Computed values

## ZrNiCuAl (space group P-6m2)
WC results
computed energy band gap: 0.0 eV

## Mg1 Sr2 Zn1 (space group P4/mmm), +3.38% [100]/[001] shear strain
MN15-L results
computed energy band gap: 0.0 eV

## O8 S2 Sr1 Zn1 (space group P$\bar{3}$m1)
LMBJ results
computed energy band gap: 8.3 eV

## Cu2 Ru1 W1 (space group Amm2)
rev-vdW-DF2 results
computed energy band gap: 0.0 eV

## C1 Si1 Sn1 (space group P$\bar{3}$m1), +1.5% axial strain in the [1$\bar{1}$00] direction
SOGGA results
computed energy band gap: 0.0 eV

## C4 Nb1 Ti2 W1 (space group P4mm)
LDA results
computed energy band gap: 0.0 eV

## O9 Sc4 Sr3 (space group R$\bar{3}$)
GW (G0W0@HSE06) results
computed energy band gap: 5.7 eV

## Ga1 I1 (space group C2/m)
HSE06+D3(BJ) results
computed energy band gap: 1.1 eV